First-principles data

r²SCAN+D3(BJ)-ATM gives the (100) facet of potassium copper niobium selenide K₂CuNbSe₄ (Fddd, No. 70) (t_film = 5.7 Å) an ionization potential of 4.10 eV.